{"compound": "AlSi2P", "space_group": "#25", "method": "DFT (r2SCAN)", "density [g/cm³]": 2.32, "cohesive energy [eV/atom]": 4.39}
{"compound": "niobium oxide dichloride", "space_group": "#5", "method": "r2SCAN+rVV10 with independent particles and HSE06's gap, where absorption reaches 1 per μm", "remark": "by direct transitions alone, 0.20 eV above the indirect gap", "photon energy at which absorption reaches 1 per μm [eV]": 2.05}